Computed values

compound; space group; system; method; work function [eV]
Zr2NaAsTe2 (11-20); R-3m; slab thickness = 5.9 Å; r2SCAN+SOC; 4.01
Ca2Sr3Ba4 (010); C2/m; slab thickness = 6.7 Å; r2SCAN+SOC; 2.44
CeRuSn; C2/m; (010) surface, 9.5 Å film; N12; 3.31
CrAs2; Cmc21; (110) surface, 8.8 Å film; rMS-RPBEl; 4.03